First-principles data

PBE+U gives SrMnFeF7 (space group C2) a highest spin moment of any atom of 4.660 μB.